DFT results

Compound, Symmetry, Case, Functional, Work function φ [eV]
Ru5Si, P-62m, (10-10) surface, DFT-r2SCAN, 4.63
(111) LiFeIr2 surface, Fm-3m, -, DFT-r2SCAN, 3.80
(10-10) Zr3Nb2Ga3C surface, P63/mcm, -, DFT-r2SCAN, 4.90
(013) HfNiGe surface, Pnma, without spin polarization, DFT-r2SCAN, 4.27
(14-50) Zr3Pt4 surface, R-3, -, DFT-r2SCAN, 4.07
(102) CuMnSe2 surface, I-42d, -, DFT-r2SCAN, 5.70
(10-12) BaCuGe surface, P63/mmc, -, DFT-PBEsol, 3.11
(001) ScNbN surface, P4/nmm, -, DFT-r2SCAN, 2.60
(001) W3ReGa surface, P4/nmm, -, DFT-r2SCAN, 3.60
(0001) Sb7Te surface, R-3m, -, r²SCAN+rVV10, 4.30
V3GaSi5, P3121, (30-31) surface, DFT-r2SCAN, 4.41
Ho2ScHfB8, P6/mmm, (10-14) surface, DFT-PBEsol, 3.60